Simulation summary

We ran HSE06 on D022 Ni3W (at 5 GPa) (remark: without LO-TO splitting) and found that its highest-frequency Γ mode without LO–TO splitting is 286 cm-1.
When YGd3O (space group No. 221) (at 0.5 GPa) is calculated with HSE06 (remark: without LO-TO splitting), the highest-frequency Γ mode without LO–TO splitting is 210 cm-1.
We ran r2SCAN+rVV10 on Sn2P2Te5 (space group No. 164) (remark: without LO-TO splitting) and found that its highest-frequency Γ mode without LO–TO splitting is 251 cm-1.
We ran r2SCAN on WK2OCl5 (space group No. 107) (in the unit cell of Rb2WOCl5) (remark: without LO-TO splitting) and found that its highest-frequency Γ mode without LO–TO splitting is 971 cm-1.
We ran MACE-MPA-0 (machine-learned potential) on RuCoMn2Y2Ge4 (space group No. 21) (remark: without LO-TO splitting) and found that its highest-frequency Γ mode without LO–TO splitting is 263 cm-1.
When MoWNbTa (space group No. 139) ((001) plane strained biaxially by -0.5%) is calculated with MACE-MPA-0 (machine-learned potential) (remark: without LO-TO splitting), the highest-frequency Γ mode without LO–TO splitting is 232 cm-1.
When Al2AgPt2Zr3Mg (space group No. 38) is calculated with PBEsol (remark: without LO-TO splitting), the highest-frequency Γ mode without LO–TO splitting is 316 cm-1.
We ran MACE-MPA-0 (machine-learned potential) on Nb5TaN6 (space group No. 187) (remark: without LO-TO splitting) and found that its highest-frequency Γ mode without LO–TO splitting is 621 cm-1.
When RbSrH2F (space group P4/mmm) is calculated with r2SCAN (remark: without LO-TO splitting), the highest-frequency Γ mode without LO–TO splitting is 1114 cm-1.
When Sn3AsO4F3 (space group R3) is calculated with SevenNet-l3i5 (machine-learned potential) (remark: without LO-TO splitting), the highest-frequency Γ mode without LO–TO splitting is 772 cm-1.
We ran PBEsol on Mg4CuGa (space group I422) (-1.5% biaxial strain in the (100) plane) (remark: without LO-TO splitting) and found that its highest-frequency Γ mode without LO–TO splitting is 271 cm-1.
We ran HSE06 on Cu5Ga (space group Cmmm) (+2% biaxial strain in the (001) plane, other dimensions held) (remark: without LO-TO splitting) and found that its highest-frequency Γ mode without LO–TO splitting is 202 cm-1.
We ran SevenNet-l3i5 (machine-learned potential) on PtCo2Ni (space group No. 123) (remark: without LO-TO splitting) and found that its highest-frequency Γ mode without LO–TO splitting is 262 cm-1.
When Ga3AgBa (space group No. 119) is calculated with HSE06 (remark: without LO-TO splitting), the highest-frequency Γ mode without LO–TO splitting is 172 cm-1.
When Ti4PAsBiSb (space group No. 10) is calculated with HSE06 (remark: without LO-TO splitting), the highest-frequency Γ mode without LO–TO splitting is 468 cm-1.
We ran rVV10 on Al2Mg2S3Te2 (space group No. 164) ((0001) plane strained biaxially by -2.4%) (remark: without LO-TO splitting) and found that its highest-frequency Γ mode without LO–TO splitting is 548 cm-1.